First-principles data

formula & functional & remark & result \\
\hline
the aqueous equilibrium [CdF(H2O)5]⁺ ⇌ [CdF(OH)(H2O)3] + H2O + H⁺ & ωB97M-V/SMD//B3LYP-D4 with no outer waters and a literature proton hydration energy & this method missed its lab check; the method's mean absolute error on like measurements is 4.1 log units; a structure keeps a stray imaginary mode & pKa at 25 °C 9.7; standard Gibbs energy of reaction at 25 °C 55.6 kJ/mol \\
dissociation of aqueous [WO2Cl(OH)(H2O)2] into H⁺ and [WO2Cl(OH)2(H2O)]⁻ & ωB97M-V/SMD//B3LYP-D4 with no outer waters and a literature proton hydration energy & this method missed its lab check; the method's mean absolute error on like measurements is 4.1 log units & pKa at 25 °C -2.0; standard Gibbs energy of reaction at 25 °C -11.5 kJ/mol \\
the aqueous equilibrium [SnF3(OH)(H2O)2] ⇌ [SnF3(OH)2(H2O)]⁻ + H⁺ & ωB97M-V/SMD//B3LYP-D4 with 12 explicit outer waters plus a DLPNO-CCSD(T) correction found without them & the same calculation in ωB97M-V/SMD missed its lab check; the method's mean absolute error on like measurements is 1.9 log units & pKa at 25 °C 4.3 \\
[Y(OH)2(H2O)5]⁺(aq) = [Y(OH)3(H2O)4](aq) + H⁺(aq) & LC-ωPBE-D3(BJ)/SMD//B3LYP-D4 with no outer waters and a literature proton hydration energy & the same calculation in ωB97M-V/SMD missed its lab check; the method's mean absolute error on like measurements is 4.1 log units & pKa at 25 °C 14.7 \\